Calculated properties

We ran PET-MAD-S 1.6 (machine-learned potential) on AlLaSi2 in P-3m1 and found that its formation enthalpy is -0.6 eV per atom.

When MgZn2SSe2 in P3m1 is calculated with DFT (r2SCAN), the formation enthalpy is -0.9 eV per atom.

When MgTi in Cmme is calculated with PET-OMAD-S (machine-learned potential), the formation enthalpy is 0.0 eV per atom.

We ran r²SCAN+rVV10+SOC on AlGa3InSb5 in R3m and found that its formation enthalpy is -0.2 eV per atom.

We ran DFT (PBEsol) on Hg6S3Se2Te in P31m and found that its formation enthalpy is -0.2 eV per atom.

We ran MS-B86bl on Hf4SSe5Te2 in Pm (remark: doubtful: it includes the strain energy of another functional's geometry) and found that its formation enthalpy is -1.1 eV per atom.

When TlGaAl3As5 in Imm2 is calculated with DFT (LDA), the formation enthalpy is -0.3 eV per atom.

When MgHg4SeTe4 in Imm2 is calculated with SCAN+rVV10, the formation enthalpy is -0.3 eV per atom.